First-principles data

Within r²SCAN-D4//ωB97X-D3(BJ), the gas-phase dissociative ionization e⁻ + Ga(tBu)3 → Ga(tBu)2 + tBu⁺ + 2 e⁻ (remark: not checked against measurements) is found to have a thermochemical threshold Eth(0 K) of 8.97 eV.
the gas-phase dissociative ionization e⁻ + SiMe(NMe2)2 → Si(NMe2)2 + CH3⁺ + 2 e⁻ was studied in ωB97M-V//ωB97X-D3(BJ) (remark: not checked against measurements), where its thermochemical threshold Eth(0 K) equals 11.38 eV.
Within CCSD(T)//ωB97X-D3(BJ), the S⁻ + Hf channel in DEA to gaseous HfS (remark: not checked against measurements; includes a large, rough spin-orbit shift; an atom's spin-orbit lowering may be too small) is found to have a thermochemical threshold Eth(0 K) of 4.01 eV.
Within PBE0-D3(BJ)//ωB97X-D3(BJ), the gas-phase dissociative ionization e⁻ + NiCl2(SMe2) → NiCl(SMe2)⁺ + Cl + 2 e⁻ (remark: not checked against measurements) is found to have a thermochemical threshold Eth(0 K) of 10.91 eV.
Within r²SCAN-D4//ωB97X-D3(BJ), the gas-phase dissociative electron attachment e⁻ + Mg(OEt)2 → Mg(OEt)⁻ + OEt (remark: not checked against measurements; a structure keeps a stray imaginary mode) is found to have a thermochemical threshold Eth(0 K) of 2.62 eV.
Within CCSD(T)//ωB97X-D3(BJ), the gas-phase dissociative electron attachment e⁻ + IrMeCl → IrCl⁻ + CH3 (remark: not checked against measurements; a ground state's spin is unsure) is found to have a thermochemical threshold Eth(0 K) of 0.69 eV.
Within ωB97M-V//ωB97X-D3(BJ), the gas-phase ion-pair formation e⁻ + RhCp(CO)(PMe3) → RhCp(CO)⁻ + PMe3⁺ + e⁻ (remark: not checked against measurements) is found to have a thermochemical threshold Eth(0 K) of 8.82 eV.
Within CCSD(T)//ωB97X-D3(BJ), the H⁺ + Li + 2e⁻ channel in the electron ionization of gas-phase LiH (remark: not checked against measurements) is found to have a thermochemical threshold Eth(0 K) of 16.00 eV.
Within CCSD(T)//ωB97X-D3(BJ), the gas-phase DI channel e⁻ + TiClBr3 → 2e⁻ + TiBr3⁺ + Cl (remark: not checked against measurements; some of this molecule's thresholds have a large triples correction) is found to have a thermochemical threshold Eth(0 K) of 12.51 eV.
Within PBE0-D3(BJ)//ωB97X-D3(BJ), the gas-phase dissociative electron attachment e⁻ + CHF3 → CHF2⁻ + F (remark: not checked against measurements) is found to have a thermochemical threshold Eth(0 K) of 4.81 eV.
the gas-phase dissociative ionization e⁻ + nBuOH → nBu + OH⁺ + 2 e⁻ (parent molecule: 1-butanol) was studied in CCSD(T)//ωB97X-D3(BJ), where its thermochemical threshold Eth(0 K) equals 16.89 eV.
Within r²SCAN-D4//ωB97X-D3(BJ), the gas-phase dissociative ionization e⁻ + SnCl2(NMe2)2 → SnCl(NMe2)2 + Cl⁺ + 2 e⁻ (remark: not checked against measurements) is found to have a thermochemical threshold Eth(0 K) of 16.44 eV.
Within B2GP-PLYP-D3(BJ)//ωB97X-D3(BJ), the gas-phase dissociative ionization e⁻ + Cu(NH2)(acac) → Cu(acac) + NH2⁺ + 2 e⁻ (acac: acetylacetonato) (remark: not checked against measurements; the double hybrid and the other functionals disagree) is found to have a thermochemical threshold Eth(0 K) of 12.75 eV.
the process CS2(g) + e⁻ → CS(g) + S⁺(g) + 2e⁻ was studied in PBE0-D3(BJ)//ωB97X-D3(BJ) (remark: not checked against measurements), where its thermochemical threshold Eth(0 K) equals 15.33 eV.
Within ωB97M-V//ωB97X-D3(BJ), gas-phase negative ion formation via e⁻ + SiFClI → SiFI + Cl⁻ (remark: not checked against measurements) is found to have a thermochemical threshold Eth(0 K) of -0.86 eV.
Within r²SCAN-D4//ωB97X-D3(BJ), dissociative electron attachment to gas-phase CF2ClI yielding CFClI⁻ + F (remark: not checked against measurements) is found to have a thermochemical threshold Eth(0 K) of 2.41 eV.
Within PBE0-D3(BJ)//ωB97X-D3(BJ), the gas-phase dissociative ionization e⁻ + YCl3(OMe2) → YCl2(OMe2) + Cl⁺ + 2 e⁻ (remark: not checked against measurements) is found to have a thermochemical threshold Eth(0 K) of 18.53 eV.
the gas-phase dissociative ionization e⁻ + InBr3(SMe2) → InBr3 + Me2S⁺ + 2 e⁻ was studied in PBE0-D3(BJ)//ωB97X-D3(BJ) (remark: not checked against measurements), where its thermochemical threshold Eth(0 K) equals 9.57 eV.
the gas-phase dissociative electron attachment e⁻ + HfCl(OMe) → Hf(OMe) + Cl⁻ was studied in ωB97M-V//ωB97X-D3(BJ) (remark: not checked against measurements; the spin-orbit correction may lower a closed shell slightly too much), where its thermochemical threshold Eth(0 K) equals 1.66 eV.
the gas-phase dissociative ionization e⁻ + CH3CO → CMe + O⁺ + 2 e⁻ (parent molecule: acetyl radical) was studied in r²SCAN-D4//ωB97X-D3(BJ) (remark: not checked against measurements), where its thermochemical threshold Eth(0 K) equals 21.63 eV.
the gas-phase dissociative electron attachment e⁻ + RuF3(OH) → RuF3⁻ + OH was studied in B2GP-PLYP-D3(BJ)//ωB97X-D3(BJ) (remark: not checked against measurements; a ground state's spin is unsure), where its thermochemical threshold Eth(0 K) equals -0.27 eV.
the gas-phase ion-pair formation e⁻ + SiFI2 → SiI2⁺ + F⁻ + e⁻ was studied in ωB97M-V//ωB97X-D3(BJ) (remark: not checked against measurements), where its thermochemical threshold Eth(0 K) equals 10.02 eV.
gas-phase negative ion formation via e⁻ + AlH2(NH2) → AlH(NH2) + H⁻ was studied in r²SCAN-D4//ωB97X-D3(BJ) (remark: not checked against measurements), where its thermochemical threshold Eth(0 K) equals 2.79 eV.
Within r²SCAN-D4//ωB97X-D3(BJ), the electron-impact fragmentation of WHF4 gas into the cation WHF3⁺ and the atomic anion F⁻ (remark: not checked against measurements) is found to have a thermochemical threshold Eth(0 K) of 10.29 eV.
gas-phase negative ion formation via e⁻ + WOS → WO + S⁻ was studied in ωB97M-V//ωB97X-D3(BJ) (remark: not checked against measurements; a ground state's spin is unsure; spin-contaminated), where its thermochemical threshold Eth(0 K) equals 2.50 eV.
Within r²SCAN-D4//ωB97X-D3(BJ), the gas-phase dissociative ionization e⁻ + AlMe2(hfac) → AlMe(hfac)⁺ + CH3 + 2 e⁻ (hfac: hexafluoroacetylacetonato) (remark: not checked against measurements) is found to have a thermochemical threshold Eth(0 K) of 9.41 eV.
the gas-phase dissociative electron attachment e⁻ + 4-FC6H4NH2 → C6H4F (SMILES Fc1cc[c]cc1) + NH2⁻ (parent molecule: 4-fluoroaniline) was studied in r²SCAN-D4//ωB97X-D3(BJ) (remark: not checked against measurements), where its thermochemical threshold Eth(0 K) equals 3.62 eV.
Within PBE0-D3(BJ)//ωB97X-D3(BJ), the gas-phase dissociative ionization e⁻ + RuCpCl(CO) → RuCl(CO) + Cp⁺ + 2 e⁻ (remark: not checked against measurements; a ground state's spin is unsure) is found to have a thermochemical threshold Eth(0 K) of 12.16 eV.
Within CCSD(T)//ωB97X-D3(BJ), the gas-phase dissociative ionization e⁻ + GaMe2Br → GaMe2 + Br⁺ + 2 e⁻ (remark: not checked against measurements) is found to have a thermochemical threshold Eth(0 K) of 15.81 eV.
the gas-phase dissociative ionization e⁻ + GeCl2(NHMe2) → GeCl2 + HNMe2⁺ + 2 e⁻ was studied in B2GP-PLYP-D3(BJ)//ωB97X-D3(BJ) (remark: not checked against measurements), where its thermochemical threshold Eth(0 K) equals 9.38 eV.
the gas-phase DI channel e⁻ + TaCl3Br → 2e⁻ + TaCl2Br⁺ + Cl was studied in CCSD(T)//ωB97X-D3(BJ) (remark: not checked against measurements), where its thermochemical threshold Eth(0 K) equals 11.78 eV.
the gas-phase electron-impact dissociative ionization RuCl3(OH) + e⁻ → OH⁺ + RuCl3 + 2e⁻ was studied in CCSD(T)//ωB97X-D3(BJ) (remark: not checked against measurements; some of this molecule's thresholds have a large triples correction), where its thermochemical threshold Eth(0 K) equals 15.58 eV.